Crystal  Method  Remark  Result
amorphous Ta59Nb22Zr10Ga9 oxide  r2SCAN+rVV10  a learned potential made the glass  harmonic heat capacity (100 K) 0.147 J/(g K); harmonic heat capacity (150 K) 0.218 J/(g K); harmonic heat capacity (200 K) 0.272 J/(g K); harmonic heat capacity (250 K) 0.313 J/(g K); harmonic heat capacity (300 K) 0.344 J/(g K); harmonic heat capacity (400 K) 0.384 J/(g K)
amorphous Fe78P22  r2SCAN  a learned potential made the glass  harmonic heat capacity (100 K) 0.251 J/(g K); harmonic heat capacity (150 K) 0.346 J/(g K); harmonic heat capacity (200 K) 0.398 J/(g K); harmonic heat capacity (250 K) 0.428 J/(g K); harmonic heat capacity (300 K) 0.447 J/(g K); harmonic heat capacity (400 K) 0.467 J/(g K)
Si–Te glass (30 at.% Si and 70 at.% Te)  r2SCAN+rVV10  a learned potential made the glass  harmonic heat capacity (100 K) 0.172 J/(g K); harmonic heat capacity (150 K) 0.202 J/(g K); harmonic heat capacity (200 K) 0.219 J/(g K); harmonic heat capacity (250 K) 0.230 J/(g K); harmonic heat capacity (300 K) 0.237 J/(g K); harmonic heat capacity (400 K) 0.244 J/(g K)
glassy Fe0.7Cr0.09P0.21  r2SCAN  a learned potential made the glass  harmonic heat capacity (500 K) 0.477 J/(g K); harmonic heat capacity (600 K) 0.482 J/(g K)
glassy Fe0.69B0.31  r2SCAN  a learned potential made the glass  harmonic heat capacity (100 K) 0.225 J/(g K); harmonic heat capacity (150 K) 0.334 J/(g K); harmonic heat capacity (200 K) 0.407 J/(g K); harmonic heat capacity (250 K) 0.455 J/(g K); harmonic heat capacity (300 K) 0.488 J/(g K); harmonic heat capacity (400 K) 0.528 J/(g K)
B-N-H glass (44 at.% N and 8 at.% H, balance B, mass density 2.924 g cm⁻³)  r2SCAN+rVV10  a learned potential made the glass  harmonic heat capacity (100 K) 0.0967 J/(g K); harmonic heat capacity (150 K) 0.248 J/(g K); harmonic heat capacity (200 K) 0.435 J/(g K); harmonic heat capacity (250 K) 0.629 J/(g K); harmonic heat capacity (300 K) 0.816 J/(g K); harmonic heat capacity (400 K) 1.13 J/(g K)
amorphous Ta2O5  r2SCAN+rVV10  a learned potential made the glass  harmonic heat capacity (500 K) 0.347 J/(g K); harmonic heat capacity (600 K) 0.360 J/(g K)
Sb0.18Te0.52Se0.3 glass  r2SCAN+rVV10  a learned potential made the glass  harmonic heat capacity (500 K) 0.221 J/(g K); harmonic heat capacity (600 K) 0.221 J/(g K)